First-principles data

formula	symmetry	method	remark	result
trigonal WTaS4	P-3m1	DFT-r2SCAN	doubtful	electronic DOS in a window of about ±0.4 eV centered on the Fermi energy 0.314 states/eV per atom
tetragonal CoAu6Si	P4/mmm	DFT-PBE	-	electronic DOS in a window of about ±0.4 eV centered on the Fermi energy 0.739 states/eV per atom; largest on-site spin moment 1.744 Bohr magnetons